Formula, Symmetry, Method, Isotropic shear modulus μ (Hill approximation) [GPa], VRH Young's modulus [GPa], Highest Gamma-point phonon wavenumber of the calculated cell [1/cm], Hill-averaged Poisson ratio, Vickers hardness predicted by an empirical model [GPa], Polycrystalline longitudinal sound velocity [km/s]
GaAlBAs₃, No. 6, PET-OMat-S (machine-learned potential), 51.68, 126.7, 592.9, 0.226, 7.803, 5.644